Calculated properties

Crystal	System	Method	Remark	Result
Al(CH3)3F adsorbed on Al-terminated γ-TiAl(110)	-	rev-vdW-DF2	-	minimum adsorbate–surface F–Al distance 1.80 Å; longest aluminum-carbon bond length in the adsorbate 2.02 Å; aluminum–fluorine bond length in the adsorbate 1.90 Å
Ir(CH3)F5 adsorbed on the Al/Ir-terminated IrAl(110) surface	-	rev-vdW-DF2	-	minimum adsorbate–surface F–Al distance 1.74 Å; minimum adsorbate–surface F–Ir distance 2.27 Å; iridium–carbon bond length in the adsorbate 2.03 Å; longest iridium-fluorine bond length in the adsorbate 2.34 Å
atomic F adsorbed on Al-terminated RuAl(100) precovered with 5.6 CH3 per nm²	1.07 nm² cell	rev-vdW-DF2	-	minimum adsorbate–surface F–Al distance 1.70 Å
atomic F adsorbed on hydroxylated α-Al2O3(0001), with 5.1 terminal OH and 5.1 bridging OH per nm²	coverage 0.73 per nm²	r2SCAN+rVV10	the gap nearly closes, so it's sensitive to the cell and method; a bond of the surface opens	shortest F-Al bond length between adsorbate and surface 1.71 Å
adsorbed F2 on clean NiAl(110)	coverage 1.08 per nm², reacted: split into 2 × F (on Al), 1 F-F bond opened	rev-vdW-DF2	-	shortest F-Al bond length between adsorbate and surface 1.88 Å
Al(C2H5)3F adsorbed on the Al-terminated Al3Ta(110) surface	-	rev-vdW-DF2	-	minimum adsorbate–surface F–Al distance 1.83 Å; longest aluminum-carbon bond length in the adsorbate 2.04 Å; longest carbon-carbon bond length in the adsorbate 1.54 Å; aluminum–fluorine bond length in the adsorbate 1.89 Å
atomic F adsorbed on bare Al(111)	coverage 0.91 per nm²	vdW-DF2	-	shortest F-Al bond length between adsorbate and surface 1.70 Å
hexafluoroacetylacetone (enol) adsorbed on bare AlN(10-10)	not dissociated, surface concentration 1.08E14 cm-2	r2SCAN+rVV10	at best metastable, as a reacted form is lower in r2SCAN+rVV10	shortest F-Al bond length between adsorbate and surface 1.95 Å; shortest O-Al bond length between adsorbate and surface 1.79 Å; shortest C-N bond length between adsorbate and surface 1.50 Å; minimum H-bond length, adsorbate O-H···N (H···acceptor distance) 1.73 Å; largest change in C-F bond length on adsorption 0.177 Å; largest change in C–C bond distance upon adsorption 0.145 Å